a free-standing (111) film of 6 cation layers cut from polar orthorhombic (Pca21) HfO2, polar axis c, 1×2 cell, with 2 × (OH⁻ added on the positive face and H⁺ added on the negative face), doped with 2 Al for Hf and 1 O vacancy per 90 Å² cell, dopants in the outermost cation layer at the polarization's negative face
functional: r2SCAN on r2SCAN+rVV10 geometries
remark: not checked against measurements; includes a lasting rearrangement of the host
ΔE_sol vs. corundum and monoclinic HfO₂: 0.488 eV per Al